Ca2Cu3GaAl4 (P-4m2) by r²SCAN => shear modulus 29.9 GPa, Young's modulus of elasticity 79.3 GPa, transverse contraction ratio 0.33, ρ 4.09 g/cm³, bulk modulus under hydrostatic loading 75.6 GPa, A_U 0.58
barium neodymium manganese oxide Ba4NdMn3O12 (R-3m, No. 166) by r²SCAN => Curie temperature excluding 4f moments 61 K
PuSnBr5 (P21/m) by r2SCAN+rVV10 shifted to the HSE06 gap => threshold energy for direct absorption of 1 per micrometer 2.84 eV, calculated blueshift of the absorption onset from the bandgap 0.04 eV, threshold energy for direct absorption of 10 per micrometer 4.75 eV, direct contribution to the absorption coefficient at 589 nm 0.00 per μm, ideal solar conversion efficiency of a 0.5 micron thick PV cell without phonon-assisted absorption 5.6 %
NaZnAsS3 (P21/m, No. 11) by r2SCAN+rVV10 shifted to the HSE06 gap => refractive index n for 589 nm light polarised nearly normal to the b–c plane 2.56, refractive index at 589 nm at 4° to the c axis 3.20, index of refraction for b-polarized light (589 nm) 3.31
intermetallic BaIn2Sn3 (P6/mmm, No. 191) by r²SCAN => N(E_F) with SOC 0.51 per eV per atom
rubidium indium gallium iodide RbIn2GaI8 (P-3, No. 147) by r2SCAN+rVV10 => formation energy relative to the convex hull 58 meV per atom, cohesive energy (E_coh) 2.47 eV/atom, ρ 4.39 g/cm³, formation enthalpy with spin-orbit coupling -0.725 eV/atom
cesium dysprosium telluride CsDyTe4 (P4/nbm, No. 125) by HSE (remark: 4f levels left out) => calculated band gap 0.68 eV
Zr6NiAs2 (P-62m) by r²SCAN (remark: metallic, and in good metals electrons carry most of the heat) => ratio of bulk to shear moduli (K/G) 1.82, v_l 5.61 km/s, shear-wave speed c_s 3.16 km/s, mean sound velocity v_m 3.52 km/s, Debye characteristic temperature 389 K, minimum lattice thermal conductivity 0.92 W/(m·K)
calcium rhodium palladium antimonide Ca2RhPd3Sb4 (P-4m2, No. 115) by r²SCAN => N(E_F) with SOC 0.54 per eV per atom
intermetallic Ba2CuGa (R3m, No. 160) by r2SCAN+rVV10 => elastic modulus c11 31.0 GPa, elastic modulus c12 10.1 GPa, elastic modulus c13 8.2 GPa, elastic modulus c33 20.1 GPa, elastic modulus c44 2.3 GPa, elastic modulus c14 1.2 GPa
intermetallic Ti4Fe5Ga (P4/mmm, No. 123) by r²SCAN => volume per atom 12.5 Å³ per atom
KTlBeBr4 (P21/m) by r2SCAN+rVV10 => electron band mass 1.90 m₀
calcium cobalt iridium boride Ca2Co2Ir3B4 (Fmmm, No. 69) by r²SCAN => electron occupation of the 3d subshell per cobalt atom 7.9, occupied Co 3d band center relative to the Fermi level -2.10 eV, electron occupation of the 5d subshell per iridium atom 8.0, occupied Ir 5d band center relative to the Fermi level -3.22 eV, electron occupation of the 2p subshell per boron atom 2.7, occupied B 2p band center relative to the Fermi level -3.90 eV
ScHf5Ru4 (P4/mmm) by r²SCAN => average Sc Bader charge 1.05 e, average Hf Bader charge 1.12 e, average Ru Bader charge -1.66 e
Sr2CaSe3 (Immm) by r2SCAN+rVV10 => average Sr Bader charge 1.50 e, average Ca Bader charge 1.52 e, average Se Bader charge -1.50 e
molybdenum manganese boride MoMn2B4 (Immm, No. 71) by r²SCAN => elastic modulus c11 580 GPa, elastic modulus c12 141 GPa, elastic modulus c13 115 GPa, elastic modulus c22 460 GPa, elastic modulus c23 125 GPa, elastic modulus c33 546 GPa